Computed values

According to r²SCAN, an O atom (bonded to 1 In, 1 Ga and 2 Zn; 3.64 Å from the defect) at an O vacancy holding one H (charge +1; as H on metal; the missing O was bonded to 3 In and 1 Zn; nearest metals Zn at 1.9 Å, In at 2.1 Å, In at 2.2 Å, In at 2.8 Å and Zn at 3.0 Å) in amorphous phase of In-Ga-Zn-O with 5:1:3 cation stoichiometry (remark: such values missed their lab check; a learned potential made the glass) has a quadrupole coupling C_Q of ¹⁷O of 2.24 MHz and a field-gradient asymmetry η of 0.51. At the rev-vdW-DF2 level, the reaction Ru(chd)* → Ru(cyclo[CH2CHCHCHCHCH])* + H* on Al/Ru-terminated RuAl(110) (chd: 1,3-cyclohexadiene) (remark: this method puts whole depositions too far uphill; an adsorbate's ring lies on the surface, and has nearly left its metal) shows a reaction energy (each species adsorbed separately) of -0.61 eV. According to PBEsol on r2SCAN geometries, a recoiling Ga atom in GaP [F-43m] (bonded to 4 P, 144-atom cell at 0 K, kicked along [0.34 0.92 -1], 49° from pointing at a bonded neighbour, on a line that passes 1.0 Å from the Ga atom 3.7 Å ahead, one trajectory after a recoil of 11.9 eV) (remark: not checked against measurements) has an energy stored in the relaxed damage of 5.56 eV. According to PBEsol ΔSCF on r2SCAN geometries, the sulfur–titanium complex (SO–TiHf) in monoclinic hafnia (charge 0, on the O site with 4 Hf at 2.14 to 2.25 Å, atom: Ti with 5 O at 1.82 to 2.48 Å and 1 S at 2.29 Å, part of the defect) (remark: such values missed their lab check, which had only other elements) has a core-level Ti 2p binding-energy shift (relative to Ti on Hf's site at charge 0) of -0.68 eV. According to harmonic transition-state theory on optB88-vdW//rev-vdW-DF2, the reaction Si2H6* → SiH3SiH2* + H* on Si-terminated C54-TiSi2(111) precovered with 5.9 I per nm² (1.36 nm² cell) (remark: the same calculation in rev-vdW-DF2 missed its lab check on clean surfaces' barriers; the layer has a lower arrangement that the search missed; the surface itself rearranges; the layer rearranges into a higher form than its reference, and a lower one may exist; any barrier to entering the layer is left out) has a log10 of the reaction probability per collision from the gas (300 °C, if the layer doesn't block it) of -5.7. According to collision theory for hard spheres 5 Å across, the gas-phase oxidative addition Ir(EtCp)(CO) + SiH2Cl2 → IrH(SiHCl2)(EtCp)(CO) (remark: not checked against measurements; no saddle was found, and the real rate may be far lower; needs a change of spin, so may be far slower; another path, which needs no crossing of spins, may set the rate; may be far slower at low pressure) has a log10 of an upper bound on the rate constant in cm³ molecule⁻¹ s⁻¹ (100 °C, singlet path, high-pressure limit) of -9.6, a log10 of an upper bound on the rate constant in cm³ molecule⁻¹ s⁻¹ (200 °C, singlet path, high-pressure limit) of -9.5, a log10 of an upper bound on the rate constant in cm³ molecule⁻¹ s⁻¹ (300 °C, singlet path, high-pressure limit) of -9.5 and a log10 of an upper bound on the rate constant in cm³ molecule⁻¹ s⁻¹ (400 °C, singlet path, high-pressure limit) of -9.5. According to GGA-PBEsol, adsorbed atomic Si on the (0001) surface of Ru [P63/mmc] (unreconstructed, with the B step (close-packed, with a triangular microfacet), on the vicinal (01-19) surface with terraces 10.5 Å wide on average, between A and B steps in turn, one Si per 8.1 Å of step, with Si in the terrace's middle, in an hcp hollow, bonded to 3 Ru of the terrace) has a height above the unrelaxed terrace of 1.65 Å and a shortest Si-Ru distance of 2.35 Å. At the harmonic transition-state theory on rev-vdW-DF2 level, the reaction SiBr3CH3* → SiBr3* + CH3* on Sc/Si-terminated ScSi(010) (axes c < a < b) (remark: this method missed its lab check on barriers; it probably has a faster way to split; only an estimate, as no saddle converged; a reactant or product has no intact minimum) shows a log10 of the backward rate constant in s⁻¹ (300 °C, per site at unit coverages) of 3.4. According to a mean-field microkinetic model on rev-vdW-DF2 (worse than guessing on published processes), the thermal ALD recipe for Mo on the Mo(110) substrate that doses bis(ethylcyclopentadienyl)molybdenum(IV) dihydride and then NH₃ (doses: 10 Pa for 2 s then 100 Pa for 10 s, with 5 s purges) (remark: this model missed its lab check; the precursor already loosens a ligand as it lands; the model has no sink for the precursor's carbon, so any that stays limits growth; no growth of Mo, with solid MoC favoured; that may be false, as this functional puts deposition too far uphill) has a net Mo growth per cycle (200 °C) of 0.00 atoms/nm². According to transition-state theory with Eckart tunneling on PW6B95-D3(BJ)//ωB97X-D3(BJ), the reaction of WCl₆ with HBr to form WBrCl₅ and HCl in the gas phase (remark: the same calculation in ωB97M-V missed its lab check on rates) has a log10 of the rate constant in cm³ molecule⁻¹ s⁻¹ (100 °C, high-pressure limit) of -28.4, a log10 of the rate constant in cm³ molecule⁻¹ s⁻¹ (200 °C, high-pressure limit) of -25.0, a log10 of the rate constant in cm³ molecule⁻¹ s⁻¹ (300 °C, high-pressure limit) of -22.7 and a log10 of the rate constant in cm³ molecule⁻¹ s⁻¹ (400 °C, high-pressure limit) of -21.1. According to ωB97M-V//ωB97X-D3(BJ), the gas-phase adduct of Ga(CH₃)(NH₂)₂ with NH₃ preceding protonolysis to Ga(NH₂)₃ and CH₄ (calculated as a singlet) (remark: not checked against measurements) has an enthalpy at 298 K relative to the separated reactants of -56.8 kJ/mol. At the HSE level, Ga on In's site next to interstitial O in bixbyite In2O3 [Ia-3] (in its lowest form at each charge) (remark: the supercell may bias an open shell's anisotropy; not checked against measurements) shows a change in formation energy at a hydrostatic volume change of -1.5% (charge +1, Fermi level at the valence band top) of 24 meV, a change in formation energy at a hydrostatic volume change of +1.5% (charge +1, Fermi level at the valence band top) of -27 meV, a change in formation energy at -2% biaxial strain in the (001) plane in the most favourable orientation (charge +1, Fermi level at the valence band top) of -11 meV, a change in formation energy at +2% biaxial strain in the (001) plane in the most favourable orientation (charge +1, Fermi level at the valence band top) of -52 meV, a change in formation energy at -1% strain under uniaxial stress along [110] in the most favourable orientation (charge +1, Fermi level at the valence band top) of -30 meV and a change in formation energy at +1% strain under uniaxial stress along [110] in the most favourable orientation (charge +1, Fermi level at the valence band top) of -56 meV. At the harmonic transition-state theory on rev-vdW-DF2 level, Si₂H₆* → 2 SiH₃* on mixed Co/Si-terminated CoSi(100) with 3.4 CO/nm² preadsorbed (lateral cell area: 1.17 nm²) (remark: this method missed its lab check on clean surfaces' barriers) shows a log10 of the backward rate constant in s⁻¹ (300 °C, per site at unit coverages) of 4.6 and a log10 of the reaction probability per collision from the gas (300 °C, if the layer doesn't block it) of 0.0. At the r²SCAN level, Hf-on-In substitutional defect near the amorphous HfO₂/amorphous In₂O₃ heterointerface (at a depth of 6.6 Å in amorphous In₂O₃ from interface 1, 6-fold coordinated by O) (remark: one site in one model; shallow levels aren't counted) shows a stable charge across the gap of amorphous In2O3 of 1 e. According to HSE06 on r2SCAN geometries, an O atom (bonded to 4 Ga; 2.88 Å from the defect) at interstitial H (charge -1; as a hydroxyl; nearest metals Ga at 2.5 Å, Ga at 2.5 Å, Ga at 2.7 Å, Ga at 2.9 Å and Ga at 3.1 Å) in am-Ga₂O₃ (remark: such values missed their lab check; a learned potential made the glass; metals trap two of the electrons) has a quadrupole coupling C_Q of ¹⁷O of -1.27 MHz. At the DD-PBE0 on HSE06 geometries level, the lithium–titanium complex (LiAl–TiAl) in aluminum nitride (charge +1, spin 1, about C1 symmetry, nucleus: Al with 4 N at 1.87 to 1.90 Å, 3.18 Å from the atom with the most spin) (remark: the ground state is unsure) shows a quadrupole coupling eQVzz/h of ²⁷Al of 4.49 MHz and a net spin on the atom (in its Voronoi cell) of -0.001 electrons. According to rev-vdW-DF2, an ordered monolayer of the sulfonic acid C6H6O3S (R-SO3H → RSO3* + H*, R = phenyl, H* on a surface anion) on bare hexagonal La2O3(0001) (3.74 molecules per nm², 2 per cell) (remark: this kind of calculation missed its lab check; includes a rearrangement of the surface) has a monolayer thickness (from the uncoated surface's top atom to the molecules', not counting H) of 6.4 Å. At the r2SCAN+rVV10 level, a wurtzite Al₀.₆₇Sc₀.₃₃N(0001) film sandwiched between two Mo(110) electrodes under short-circuit boundary conditions (8 cation planes thick, ordered alloy with zigzag chains of the rarer cation, at -1% biaxial strain, bcc Mo strained to fit the film, abrupt single-domain model) (remark: not checked against measurements) shows a mean out-of-plane polar cation-anion offset in the bulk of 0.54 Å. According to RPBE on r2SCAN geometries, one impact of a neutral 25 eV Ar atom on clean Si(100)-p(2×2) with buckled dimers (perpendicular incidence, path 1.31 Å from one Si lying 0.7 Å below the top and 0.90 Å from a second Si lying 1.4 Å below the top, slab temperature 0 K) (remark: not checked against measurements; one trajectory, not a mean) has a lasting energy change (of the relaxed slab and whatever left it, at rest, over the untouched slab and the free projectile) of 1.92 eV. According to GGA-PBEsol, cubic trimolybdenum silicide [Pm-3n] (Cr₃Si structure, sheared on the (011) plane in the [100] direction, all other stresses zero) (remark: past the first instability in r2SCAN) has a true shear stress (at 28% shear strain) of 23.5 GPa, a true shear stress (at 31.5% shear strain) of 23.4 GPa and a true shear stress (at 35% shear strain) of 22.4 GPa. At the HSE level, missing oxygen atom in amorphous Ga-Sn-Zn oxide with Ga, Sn and Zn in the atomic ratio 1:2:4 (per-site values, averaged) (remark: a learned potential made the glass; not checked against measurements) shows a lowest single-hop barrier (charge +2, the vacancy moves) of 0.65 eV. At the r²SCAN level, Zr diffusion along the Σ5 (210)[001] symmetric tilt grain boundary in fcc Al (remark: this method missed its lab check) shows an activation energy including any defect formation (along [001]) of 1.57 eV and an activation energy including any defect formation (along [1-20]) of 1.80 eV. At the r2SCAN+rVV10 level, the reaction Sc* + 3 F* + Htfac(g) → Sc vacancy + ScF2(tfac)(g) + HF(g) (tfac = trifluoroacetylacetonate) at a top Sc atom (originally bonded to 5 F) on ScF3(100) at its fivefold site (1.62 nm² cell) (remark: this method missed its lab check on which materials etch; includes a rearrangement of the surface; the vacancy's form may be peculiar to r2SCAN+rVV10) shows an overall reaction energy per atom removed of 4.59 eV. According to r²SCAN, a free-standing 1.02 nm diameter [100] nanowire of Nb3Al [Pm-3n] (24 atoms per repeat, as Al6Nb18, 300 K, current along the wire) (remark: not checked against measurements; magnetic here, unlike the bulk, perhaps spuriously) has a ballistic conductance (Fermi level shifted by -0.2 eV) of 3.26 G₀, a ballistic conductance (Fermi level shifted by -0.1 eV) of 3.90 G₀, a ballistic conductance (Fermi level shifted by +0.1 eV) of 2.61 G₀ and a ballistic conductance (Fermi level shifted by +0.2 eV) of 3.55 G₀. At the optB86b-vdW level, WSSe bilayer sliding from AbA BcB to AbA CaC stacking, lower layer Se-W-S and upper layer S-W-Se from the bottom (biaxially strained by +4%, stacking written from the bottom layer up, anion sites capitalized) (remark: not checked against measurements) shows a lattice constant (fixed at the lone layer's with this strain) of 3.361 Å, a change in the electrostatic potential step (vacuum above minus below) of 158.6 mV, a switchable 2D polarization (half the magnitude of the change in the vertical dipole per area) of 0.702 pC/m, a 2D elastic constant C11 of one layer of 102.6 N/m and a 2D elastic constant C12 of one layer of 20.8 N/m. According to LC-ωPBE-D3(BJ)/SMD//B3LYP-D4, the aqueous cleavage of the Si-O bond of SiF-O at a corner of the prism Si6O9, on the edge between its two triangles, whose other corners bear H (a cluster model of SiO2) by OH⁻ (3 further explicit waters, etchant at 1 mol/L, associative path) (remark: this method missed its lab check) has a Gibbs energy barrier at 25 °C (largest rise from the reactants or any minimum reached first) of 52.6 kJ/mol and a log10 of the Eyring rate per bond in s⁻¹ (25 °C, 1 mol/L of etchant) of 3.6. According to r2SCAN+rVV10, a shorted capacitor of wurtzite Al0.67Sc0.33N (0001) on Pt(111) and under W-ended WN(0001) (8 cation planes thick, ordered alloy with zigzag chains of the rarer cation, fcc Pt and NiAs-type WN strained to fit the film, abrupt single-domain model, polarized toward the top interface, planes counted from the interface that the polarization points away from) (remark: not checked against measurements) has a density of states at the Fermi level in cation plane 1 of 0.021 per eV per cation, a density of states at the Fermi level in cation plane 2 of 0.0034 per eV per cation, a density of states at the Fermi level in cation plane 3 of 0.00037 per eV per cation, a density of states at the Fermi level in cation plane 4 of 0.00012 per eV per cation, a density of states at the Fermi level in cation plane 5 of 0.00038 per eV per cation and a density of states at the Fermi level in cation plane 6 of 0.0019 per eV per cation. At the r²SCAN level, a freestanding 3.07 nm (111) film of cubic scandium trialuminide [Pm-3m] (13 atomic layers thick, top surface covered by an ordered oxygen overlayer at 3.5 atoms nm⁻², T = 300 K, current ∥ [1-21]) (remark: not checked against measurements) shows a ballistic conductance per width (Fermi level shifted by -0.2 eV) of 15.1 G₀/nm, a ballistic conductance per width (Fermi level shifted by -0.1 eV) of 14.5 G₀/nm, a ballistic conductance per width (Fermi level shifted by +0.1 eV) of 13.9 G₀/nm and a ballistic conductance per width (Fermi level shifted by +0.2 eV) of 13.8 G₀/nm. At the r²SCAN level, a germanium interstitial (Geᵢ) in orthorhombic zirconium disilicide [Cmcm] (remark: not checked against measurements; it pushes an atom of Si off its site) shows a solution energy (against bulk Ge) of 3.28 eV. At the r²SCAN level, Y on Al's site in PtAl2 [Fm-3m] (remark: not checked against measurements; may not be converged with the cell's size) shows a solution energy (against bulk Y and bulk Al) of 0.53 eV. According to r²SCAN, tetragonal titanium dioxide [P4₂/mnm] (rutile-type structure, uniaxial tension along [001], other stresses relaxed) (remark: past the first instability in r2SCAN) has a strain energy (at 1% tensile strain) of 1.3 meV/atom, a strain energy (at 2.5% tensile strain) of 7.7 meV/atom, a strain energy (at 5% tensile strain) of 29.0 meV/atom, a strain energy (at 7.5% tensile strain) of 61.2 meV/atom, a strain energy (at 10% tensile strain) of 102.1 meV/atom and a strain energy (at 12.5% tensile strain) of 150.3 meV/atom. At the r2SCAN+rVV10//rev-vdW-DF2 level, the reaction HF* → F* + H* on Ir(100) (remark: not checked against measurements) shows a reaction energy (each species adsorbed separately) of -0.71 eV.